Simulation summary

With r2SCAN+rVV10, we obtain for fcc Cu(110) grown on cubic Rb2TeCl6(111), coincidence cell 3 a d_min (film–substrate) of 2.21 angstrom and an interface dipole of -0.228 eV.
With r2SCAN+rVV10, we obtain for cubic ScSe(100) grown on orthorhombic Y3Ge5(011), coincidence cell 3 a work of separation of 1.06 J m⁻², a d_min (film–substrate) of 2.65 angstrom and a ΔΦ (film relative to the substrate) of -0.916 eV.
Calculations on the CdxMg1−xS (x = 0.3125)–In0.1875Al0.25Ga0.5625As heterointerface, coherently strained to (110)-oriented Ge with HSE06 with spin–orbit coupling yield a ΔEv (first layer relative to the second layer) of -2.12 eV, a calculated energy gap of the first layer of 3.52 eV and a calculated energy gap of the second layer of 1.44 eV.
Calculations on rhombohedral Y2C(10-14) grown on hexagonal InN(10-10), coincidence cell 3 with r2SCAN+rVV10 (remark: this method failed a lab check: work of separation) yield a work of separation of 2.27 J m⁻².
With r2SCAN+rVV10 with HSE06 band edges, we obtain for rhombohedral BiFeO3(11-20) covered by cubic ScAs(100) (remark: this method failed a lab check: a barrier's change between two metals on one substrate) a barrier height ΦBn of 1.08 eV and a barrier height ΦBp of 2.30 eV.
Calculations on the 1L GaTe/Mo(110) interface with r2SCAN+rVV10 yield a rigid work of separation of 1.36 J m⁻², an interfacial spacing of 2.55 angstrom, a contact work function of 4.62 eV and a vacuum level (VL) shift due to the added sheet of -0.412 eV.
With r2SCAN+rVV10, we obtain for P42/mnm IrO2(101) on P63mc CdSe(10-10) (remark: this method failed a lab check: work of separation) a work of separation of 1.01 J m⁻².
Calculations on a monoclinic Lu2SiO5(20-1)/orthorhombic SnS(100) heterostructure with r2SCAN+rVV10 with HSE06 band edges yield a ΔEv (film relative to the substrate) of -2.75 eV and a ΔEc (film relative to the substrate) of 2.54 eV.
Calculations on a hexagonal AlN(10-10)/cubic CaTe(100) heterostructure with r2SCAN+rVV10 with HSE06 band edges yield a ΔEv (film relative to the substrate) of -1.66 eV and a ΔEc (film relative to the substrate) of 1.96 eV.
With r2SCAN+rVV10, we obtain for P-3m1 Pr2O3(01-11) on P3221 SiO2(10-10) a d_min (film–substrate) of 1.59 angstrom.
Calculations on AlAsSeZn (Pmn21, #31) with DFT (r2SCAN) yield a crystallographic density Dx of 4.49 g/cm³, an E_compound − E_competing phases of 2 meV per atom and an atomisation energy per atom of 3.35 eV/atom.
With r2SCAN+rVV10 with HSE06 band edges, we obtain for hexagonal K3As(0001) covered by hexagonal Mo2GaC(0001) (remark: this method failed a lab check: a barrier's change between two metals on one substrate) a barrier height ΦBn of -0.00304 eV and a barrier height ΦBp of 0.732 eV.